| compound | space group | method | remark | PbTe–HgTe mixing energy (Fm-3m endmembers as reference) [meV/atom] |
|---|---|---|---|---|
| HgPb3Te4 | Pm-3m | MS2 | doubtful: the cell and its end members may not have kept one structure | 37.98 |